{"compound": "cubic Y2O3", "space_group": "Ia-3", "system": "vacancy of O, net spin 0 μB at charge +2 and 1 μB at charge +1", "method": "r2SCAN", "remark": "this method missed its lab check", "(+1/+2) double donor level above the valence band [eV]": 2.25, "(+1/+2) double donor level below the conduction band [eV]": 2.42}
{"compound": "isolated neutral Sb–Ta atom pair", "system": "collision: head-on, energy: CM frame, electronic state: lowest found", "method": "scalar-relativistic PBE0", "remark": "not checked against measurements", "apsis of the collision at 300 eV [angstrom]": 0.989, "apsis of the collision at 1000 eV [angstrom]": 0.740, "apsis of the collision at 3000 eV [angstrom]": 0.546}